DFT results

TaNbSi2 in Pmmm, No. 47 / LDA (remark: without LO-TO splitting) / top optical phonon: 408 cm-1
tellurium in Pm-3m, No. 221 / PBE+D3(BJ) / density: 6.751 g/cm³ / mean distance to the nearest neighbour: 3.154 Å / lattice constant a: 3.154 Å / shortest distance from Te to another atom: 3.154 Å; vs measured: Te (hexagonal-rhombohedral, metallic, P3121): density = 6.24 g/cm³
Al2SnSiO6 in R3, No. 146 / PBEsol / volume: 9.9 Å³/atom
berlinite (aluminium orthophosphate) in P3121, No. 152 / HSE06@PBE / calculated band gap: 7.61 eV; vs measured: AlPO4 (phase not stated): optical gap = 8.1 eV
Ni3Pt3Fe2 in P-4m2, No. 115, biaxially strained by -1% in the (001) plane / PBEsol / strain normal to the (001) plane: 1.113 %
ZnPtSeTe in P4/mmm, No. 123 / r2SCAN / volume: 20.3 Å³/atom
In2Ag2Au in Aea2, No. 41 / PBE / density of states within about 0.2 eV of the Fermi level: 0.375 states/eV per atom
NaLiS2 in P3m1 / WC / mean electron mass: 0.49 m_e
Rh3Eu3Sb4 in I-43d, No. 220 / PBE+U / volume: 25.1 Å³/atom
SnCuAg in I4/mmm, No. 139, +2% [110] uniaxial strain / PBE / calculated band gap: 0.00 eV
Ga2AlP3 in I-4m2, No. 119, (001)-plane biaxial strain: +3%, cell clamped out of plane / PBEsol / static permittivity: 12.7
NiTaHf in Amm2, No. 38 / PBE / net moment: 0.00 μB/atom